First-principles data

ordered SrS0.75Se0.25 (space group No. 221)
functional: LDA
average volume per atom: 26.6 A^3/atom

Cu3BiSe4 (space group No. 121)
functional: BEEF-vdW
D(E) averaged from about 0.4 eV below to about 0.4 eV above E_F: 0.654 states/eV per atom

Mn5Al (space group No. 123)
functional: PET-OMat-S (machine-learned potential)
average volume per atom: 11.7 A^3/atom

Cu5In (space group No. 12)
functional: r2SCAN
ΔH_f: 0.03 eV/atom

BaMgAg2Ga (space group No. 44)
functional: HISS
remark: doubtful: it relaxed to a cell whose proportions differ from the given one's by over 8%
D(E) averaged from about 0.2 eV below to about 0.2 eV above E_F: 0.463 states/eV per atom

CdZn3Se3Te (space group Cm), +3% uniaxial strain along [001], other dimensions held
functional: MACE-MPA-0 (machine-learned potential)
minimum optical phonon frequency ω_min at the Γ point (imaginary modes negative): 33.34 1/cm

MgCd2Zn2Te5 (space group No. 160)
functional: PET-OMat-S (machine-learned potential)
average volume per atom: 33.3 A^3/atom

VH4O2BrCl (space group No. 8)
functional: r2SCAN
remark: not the ground state
average volume per atom: 13.6 A^3/atom

CaAg2SeTe (space group No. 156)
functional: PBEsol
ΔH_f: -0.74 eV/atom

Ag2RuBr6 (space group No. 148)
functional: r2SCAN
maximum spin magnetic moment on a single atom: 1.147 Bohr magnetons

Mo3TiV2C6 (space group No. 156)
functional: r2SCAN
ΔH_f: -0.33 eV/atom

Cu4SSeTe2 (space group No. 156), +2% (10-10) biaxial strain
functional: PBEsol
remark: without LO-TO splitting
top zone-centre optical mode: 286 1/cm

OsGa3 (space group No. 136), -2.4% (001) biaxial strain
functional: r2SCAN
strain component in the direction normal to (001): 2.449 %

CsZnSb (space group No. 194)
functional: r2SCAN
ΔH_f: -0.51 eV/atom

TaFeCoSi (space group No. 216)
functional: PET-OMat-S (machine-learned potential)
remark: without LO-TO splitting
top zone-centre optical mode: 276 1/cm

AcScSO6 (space group No. 149)
functional: r2SCAN
average volume per atom: 13.0 A^3/atom

Cu5Sn (space group No. 10)
functional: BEEF-vdW
average volume per atom: 14.1 A^3/atom

Zr3MnO (space group Pm-3m)
functional: PBEsol+DMFT
largest long-lived d-shell local moment in the paramagnetic state: 3.591 Bohr magnetons
maximum instantaneous local moment of a d shell: 3.744 Bohr magnetons

δ-NbN
functional: PBEsol+DMFT
largest long-lived d-shell local moment in the paramagnetic state: 0.114 Bohr magnetons
maximum instantaneous local moment of a d shell: 1.592 Bohr magnetons
quasiparticle mass renormalisation: 1.114

AgAl3 (space group No. 63)
functional: SevenNet-0 (machine-learned potential)
average volume per atom: 16.7 A^3/atom

CdGa2SiO6 (space group P-3m1)
functional: r2SCAN+D3(BJ)
ΔH_f: -1.86 eV/atom

Pt2SnPdSe8 (space group No. 2)
functional: r2SCAN
D(E) averaged from about 0.4 eV below to about 0.4 eV above E_F: 0.178 states/eV per atom

SrP2O6 (space group No. 12)
functional: PBEsol
remark: without LO-TO splitting
top zone-centre optical mode: 1008 1/cm

Ga4PAsSb2 (space group No. 156), constrained to the In4PAsSb2 lattice
functional: r2SCAN
mean NN distance: 2.657 angstrom
avg. NN distance at the Ga site (4 neighbors): 2.724 angstrom